Q: What does LAK on r²SCAN geometries give for an In atom (bonded to 5 O; 3.99 Å from the defect) at an O vacancy holding one H (charge +1; as H on metal; the missing O was bonded to 3 In; nearest metals In at 1.9 Å, In at 2.0 Å, In at 2.9 Å, In at 3.6 Å and In at 3.7 Å) in In2O3 (amorphous) (remark: such values missed their lab check, which had only other elements; a learned potential made the glass)?
A: The ¹¹⁵In C_Q is 230 MHz.

Q: What does HSE06 on r²SCAN geometries give for an In atom (bonded to 5 O; 3.83 Å from the defect) at interstitial H (charge +1; as a hydroxyl; nearest metals Zn at 2.5 Å, In at 2.5 Å, Zn at 2.7 Å, In at 2.8 Å and Ga at 3.5 Å) in amorphous In-Ga-Zn oxide (In:Ga:Zn = 3:1:2) (remark: such values missed their lab check, which had only other elements; a learned potential made the glass; includes a lasting rearrangement of the glass)?
A: The ¹¹⁵In C_Q is -161 MHz.

Q: What does LAK on r²SCAN geometries give for an In atom (with a share of the trapped electrons; neighbours O at 2.19, 2.25, 2.25, 2.28 and 2.31 Å; nearest metal Ga at 2.76 Å; 1.67 Å from the defect) at an O vacancy (charge 0; the missing O was bonded to 1 In, 2 Ga and 1 Zn; nearest metals Ga at 1.6 Å, In at 1.7 Å, Ga at 2.5 Å, Zn at 2.6 Å and In at 3.8 Å) in amorphous 1:2:1 indium-gallium-zinc oxide (remark: such values missed their lab check, which had only other elements; a learned potential made the glass)?
A: The ¹¹⁵In C_Q is -160 MHz and the EFG tensor asymmetry is 0.33.

Q: What does LAK on r²SCAN geometries give for an In atom (bonded to 6 O; 3.24 Å from the defect) at interstitial H (charge +1; as a hydroxyl; nearest metals In at 2.7 Å, Ga at 2.7 Å, In at 2.8 Å, In at 2.8 Å and Ga at 3.2 Å) in amorphous 4:2:3 indium-gallium-zinc oxide (remark: such values missed their lab check, which had only other elements; a learned potential made the glass)?
A: The ¹¹⁵In C_Q is -306 MHz.

Q: What does LAK on r²SCAN geometries give for an In atom (bonded to 5 O and 1 H; to 6 O without the defect; 1.92 Å from the defect) at an O vacancy holding two H (charge 0; as two H on metals; the missing O was bonded to 2 In and 1 Zn; nearest metals In at 2.0 Å, Zn at 2.1 Å, In at 2.1 Å, Zn at 3.6 Å and Zn at 3.6 Å) in low-density a-InGaZnO4 (ρ = 5.53 g/cm³) (remark: such values missed their lab check, which had only other elements; a learned potential made the glass)?
A: The ¹¹⁵In C_Q is -125 MHz.

Task: estimate the r²SCAN with semicore states result for an In atom (bonded to 6 O at 2.11 to 2.47 Å) in amorphous In-Ga-Zn oxide (In:Ga:Zn = 2:1:1) (defect-free, quenched sample 3) (remark: such values missed their lab check, which had only other elements; a learned potential made the glass).
Answer: ¹¹⁵In C_Q -109 MHz

Q: What does DFT (r2SCAN) give for an In atom (bonded to 5 O; 2.53 Å from the defect) at interstitial H (charge -1; as a hydroxyl; nearest metals In at 2.5 Å, In at 2.6 Å, In at 2.8 Å, Zn at 2.8 Å and Ga at 3.0 Å) in amorphous 1:1:2 indium-gallium-zinc oxide (remark: such values missed their lab check, which had only other elements; a learned potential made the glass; metals trap two of the electrons, and in HSE06 such forms are almost never as stable as charge +1; includes a lasting rearrangement of the glass)?
A: The ¹¹⁵In C_Q is 174 MHz and the EFG tensor asymmetry is 0.78.

Task: estimate the LAK on r²SCAN geometries result for an In atom (bonded to 6 O; 2.74 Å from the defect) at interstitial H (charge +1; as a hydroxyl; nearest metals Ga at 2.5 Å, Ga at 2.7 Å, In at 2.7 Å, In at 2.7 Å and Ga at 2.8 Å) in In-Ga-O in the amorphous phase (In:Ga at. ratio 1:1) (remark: such values missed their lab check, which had only other elements; a learned potential made the glass).
Answer: ¹¹⁵In C_Q -137 MHz

Q: What does r²SCAN with semicore states give for an In atom (bonded to 5 O at 2.07 to 2.22 Å) in amorphous 4:1:1 indium-gallium-zinc oxide (sample 2, generated by quenching, no defect introduced) (remark: such values missed their lab check, which had only other elements; a learned potential made the glass)?
A: The ¹¹⁵In C_Q is 295 MHz.

Q: What does LAK on r²SCAN geometries give for an In atom (bonded to 5 O at 2.05 to 2.24 Å) (the lower in coupling of 2 such) in In-Ga-O in the amorphous phase (In:Ga at. ratio 3:1) (sample 3, generated by quenching, no defect introduced) (remark: such values missed their lab check, which had only other elements; a learned potential made the glass)?
A: The ¹¹⁵In C_Q is 98 MHz.

Q: What does LAK on r²SCAN geometries give for an In atom (bonded to 5 O; 2.72 Å from the defect) at an O vacancy holding one H (charge +1; as H on metal; the missing O was bonded to 3 In and 1 Zn; nearest metals Zn at 2.1 Å, In at 2.1 Å, In at 2.6 Å, In at 3.1 Å and In at 3.2 Å) in amorphous In-Zn oxide (In:Zn = 1:2) (remark: such values missed their lab check, which had only other elements; a learned potential made the glass)?
A: The ¹¹⁵In C_Q is 187 MHz.

Task: estimate the HSE06 on r²SCAN geometries result for an In atom (bonded to 5 O and 1 H; to 6 O without the defect; 1.84 Å from the defect) at interstitial H (charge -1; as H on metal; nearest metals Zn at 1.7 Å, In at 1.8 Å, In at 2.7 Å, Zn at 3.3 Å and In at 3.4 Å) in amorphous 1:3:6 indium-gallium-zinc oxide (remark: such values missed their lab check, which had only other elements; a learned potential made the glass; usually not the lowest form at this charge; the sign means little, as η is near 1).
Answer: ¹¹⁵In C_Q 276 MHz

Task: estimate the LAK on r²SCAN geometries result for an In atom (bonded to 5 O at 2.06 to 2.41 Å) in In-Ga-O in the amorphous phase (In:Ga at. ratio 1:5) (sample 1, generated by quenching, no defect introduced) (remark: such values missed their lab check, which had only other elements; a learned potential made the glass; the sign means little, as η is near 1).
Answer: ¹¹⁵In C_Q -126 MHz

Task: estimate the r²SCAN with semicore states result for an In atom (bonded to 5 O at 2.00 to 2.24 Å) in amorphous In-Ga-Zn oxide (In:Ga:Zn = 10:1:1) (defect-free, quenched sample 1) (remark: such values missed their lab check, which had only other elements; a learned potential made the glass).
Answer: ¹¹⁵In C_Q 224 MHz

Q: What does HSE06 on r²SCAN geometries give for an In atom (bonded to 6 O; 3.53 Å from the defect) at interstitial H (charge -1; as H on metal; nearest metals In at 1.9 Å, Zn at 1.9 Å, Zn at 3.0 Å, In at 3.1 Å and In at 3.3 Å) in amorphous 5:1:6 indium-gallium-zinc oxide (remark: such values missed their lab check, which had only other elements; a learned potential made the glass; usually not the lowest form at this charge)?
A: The ¹¹⁵In C_Q is -138 MHz.

Task: estimate the r²SCAN with semicore states result for an In atom (bonded to 5 O at 2.05 to 2.17 Å) in amorphous 3:1:1 indium-gallium-zinc oxide (sample 1, generated by quenching, no defect introduced) (remark: such values missed their lab check, which had only other elements; a learned potential made the glass).
Answer: ¹¹⁵In C_Q 178 MHz